With B3LYP-D4/C-PCM with 12 explicit outer waters, we obtain for [Ta(C₄H₃O₆)(OH)₃]⁻(aq) (octahedral, singlet, ligand bound by 1 alcohol O and 2 carboxyl O, protonated at alcohol O; ligand, in any protonation state: L-tartrate) a mean bond length from Ta to the ligand's alcohol O of 2.011 Å, a mean bond length from Ta to the ligand's carboxyl O of 2.195 Å, a mean bond length from Ta to hydroxide of 1.909 Å, a number of hydrogen bonds donated to the outer waters of 3 and a number of hydrogen bonds accepted from the outer waters of 8.